| formula | space group | case | functional | remark | Ag–host binding energy for a single guest atom [eV] |
|---|---|---|---|---|---|
| Cd30SnSe22S10 | Cm | interstitial Ag | r2SCAN+rVV10 | may include the filling of a band | 0.11 |
| LuTa$_3$O$_9$ | P2$_1$/m | Ag at an interstitial site | r²SCAN | may include the filling of a band | -3.10 |